{"compound": "C on O's site near the interface of amorphous SiO2 on β-Ga2O3(-201)", "system": "distance into β-Ga2O3 from interface 1: 3.2 Å", "method": "DFT-HSE06", "remark": "one site in one model; a metastable level; includes a wider rearrangement of the stack; an unsure charge correction; this method missed its lab check", "transition level above valence band of β-Ga2O3 (+5/+4) [eV]": 0.44}